Simulation summary

| Crystal | Space group | System | Method | Remark | Electron work function [eV] |
|---|---|---|---|---|---|
| PdNiSi2 | Pmc2_1 | (010) surface plane, 17.5 Å thin film | GGA-PBE | - | 4.22 |
| Heusler LuCu2In | - | (110) surface plane, 9.1 Å thin film | GGA-PBEsol | - | 3.93 |
| Pd3P | Pnma | (010) surface plane, 7.4 Å thin film | GGA-PBEsol | - | 4.85 |
| PtSeTe | P3m1 | sheet, 5 layers | optB88-vdW | doubtful | 5.39 |
| Sr2N | R-3m | (11-20) surface plane, 5.7 Å thin film | GGA-PBE | - | 2.26 |
| ZrTiGe2Si2 | F222 | (110) surface plane, 6.6 Å thin film | GGA-PBEsol | - | 4.75 |
| CuBiOTe | P4/nmm | (100) surface plane, 4.1 Å thin film | GGA-PBE | - | 3.81 |
| Pt2SeTe3 | Cm | (010) surface, 4.0 Å film | GGA-PBEsol | - | 4.23 |